A surface Hf atom (bonded to 6 O, and to O of the adsorbate; 1.3 Å below the adsorbate-free surface's top heavy atom) beside reacted SiMe3(OH) (split into C3H9OSi (on Hf) and H (on O)) on clean monoclinic HfO2(-111) slab (coverage 0.76 per nm²) was studied in HSE06 ΔSCF on r²SCAN+rVV10 geometries (remark: its lab check passed, but had no case like this; its calibration, in a metal, may not carry over; other products may be lower; less sure for a transition metal in a compound), where its Hf 4f7/2 BE (vs. E_vac of the adsorbate-free surface, one-point calibration to experiment) equals 21.27 eV.
N on O's site next to Zn on Sn's site in rutile SnO2 [P42/mnm] (charge -2, spin 1/2, about C2v symmetry, nucleus: Sn with 6 O at 2.02 to 2.07 Å, 4.72 Å from the atom with the most spin) was studied in HSE (remark: the isotropic part lacks core polarization), where its smallest-magnitude ¹¹⁹Sn A-tensor principal component equals 40.6 MHz, its A(¹¹⁹Sn) principal value (middle in magnitude) equals 40.8 MHz and its largest-magnitude principal value of the ¹¹⁹Sn hyperfine tensor equals 43.2 MHz.
the insertion channel of the gas-phase SiF2 + VCl4 reaction leading to V(SiClF2)Cl3 was studied in ωB97X-D3(BJ), where its d(V–Cl) of the broken bond in the product equals 3.67 Å, its Mayer bond index for the cleaved V-Cl bond in the product equals 0.05, its new V–Si bond length in the product equals 2.41 Å, its product Mayer bond order for the newly created V–Si bond equals 0.92, its new Si–Cl bond length in the product equals 2.02 Å and its product Mayer bond order for the newly created Si–Cl bond equals 1.23.
S_Sb in tetragonal ordered Ga0.5Al0.5Sb [P-4m2, tetragonal] (an ordered alloy, with the pure elements as reservoirs) was studied in r²SCAN+rVV10 with HSE06 band edges (remark: not checked against measurements), where its ΔHf (EF = E_VBM + Eg/2) equals -0.45 eV and its favored charge state for the Fermi level at the gap center equals 1 e.
Within HISS, an As dangling bond (backed by one Al, one Ga and one In) near the interface of Al2O3 on As-terminated In0.5Ga0.5As(001) (1.1 Å into the In0.5Ga0.5As from interface 1, the upper As-terminated (001) face of In0.5Ga0.5As against Al2O3, total charge 0, reaction: As-H + H2O → As-OH + H2) (remark: one path at one site in one model; an end point may not be fully relaxed; may include a change elsewhere in the stack; the path dips below its end; not checked against measurements) is found to have a reaction energy of 1.31 eV.
Within LAK ΔSCF on r²SCAN geometries, an In atom (with a share of the trapped electrons; neighbours O at 2.17, 2.19, 2.20, 2.27 and 2.38 Å; nearest metal Zn at 2.71 Å; 2.01 Å from the defect) at an O vacancy holding one H (charge -1; as H on metal; the missing O was bonded to 1 In, 1 Ga and 2 Zn; nearest metals Ga at 1.5 Å, Zn at 1.9 Å, In at 2.0 Å, Zn at 2.7 Å and Zn at 2.8 Å) in amorphous phase of In-Ga-Zn-O with 5:1:6 cation stoichiometry (remark: not checked against measurements; a learned potential made the glass; it may ionize in a larger cell; metals trap two of the electrons, and in HSE06 such forms are almost never as stable as charge +1; without the cell's charged background, about 0.2 eV higher per unit of positive charge) is found to have an In 3d BE shift vs. mean In BE of the defect-free film of -0.15 eV.
Within r²SCAN, an In atom (bonded to 6 O; 3.83 Å from the defect) at an O vacancy holding one H (charge +1; as H on metal; the missing O was bonded to 2 In, 1 Ga and 1 Zn; nearest metals Ga at 1.9 Å, In at 2.3 Å, Zn at 2.5 Å, In at 2.7 Å and In at 3.9 Å) in amorphous phase of In-Ga-Zn-O with 4:1:1 cation stoichiometry (remark: such values missed their lab check, which had only other elements; a learned potential made the glass) is found to have a nuclear quadrupole interaction constant C_Q(¹¹⁵In) of 180 MHz and a quadrupolar asymmetry parameter ηQ of 0.66.
aniline adsorbed on hydroxylated α-Al2O3(1-102), with 4.1 terminal OH and 4.1 bridging OH per nm² (coverage 0.82 per nm², intact) was studied in r²SCAN+rVV10, where its Bader net charge on the adsorbed molecule or its fragments equals 0.00 e and its vacuum level shift upon adsorption equals -0.33 eV.
Within rev-vdW-DF2 on r²SCAN+rVV10 geometries, the reaction Ge-Se + HF → Ge-F + H-Se of one molecule with one Ge-Se bond in amorphous phase of GeSe2 (at one 2.38 Å bond picked as typical, with the attacked Ge bonded to 4 Se, and the leaving Se to 2 Ge at an angle of 80° to the bond) (remark: the same calculation in r2SCAN+rVV10 missed its lab check on reaction energies; a learned potential made the glass) is found to have a reaction energy ΔE referenced to the isolated molecule and the bare glass, negative if favorable of 0.35 eV.
F on O's site in amorphous In-Ga-Zn oxide (In:Ga:Zn = 1:3:6) (at an O site originally bonded to Ga at 1.84 Å, Zn at 1.99 Å, Zn at 2.01 Å, Zn at 2.07 Å) was studied in HSE06 (relaxed in HSE06) (remark: a learned potential made the glass; not checked against measurements; one site in one model), where its Fermi level, counted upwards from the conduction band minimum, at which the ion takes two electrons and parts into a neutral O vacancy and a distant ion (charge +1) equals 0.44 eV.
Randomly placed Ge atoms on Al sites in RuAl [Pm-3m] (25.0 per 100 lattice sites, or 50% of the Al sites, atoms at rest, averaged over directions) was studied in LDA + Kubo-Greenwood on PBEsol geometries (remark: the extrapolation to zero broadening is over 20% unsure), where its residual resistivity ρ0 equals 8.3 μΩ-cm and its ratio of residual resistivity ρ0 to defect content equals 0.33 μΩ cm per % of sites.
Zr migration by the vacancy mechanism in RuTi [Pm-3m] (starting from Zr on Ru's site and a vacancy of Ru, whose lowest pair has Zr moved to Ti's site) was studied in optB86b-vdW on r²SCAN geometries (remark: the same calculation in r2SCAN missed its lab check; a structure wasn't relaxed in its final electronic state; may not be converged with the cell's size; an upper bound), where its diffusion activation energy at constant vacancy concentration equals 3.86 eV.